Computed values

When the reaction HF* + O* → OH* + F* on Rh(111) is calculated with rev-vdW-DF2, the F-H distance in the transition state (breaking bond) is 1.19 Å, the H-O distance in the transition state (forming bond) is 1.21 Å, the magnitude of the transition state's imaginary frequency (rigid slab) is 682 cm-1, the net Bader charge on the adsorbate in the transition state is -0.94 e and the zero-point correction to the forward barrier is -0.05 eV.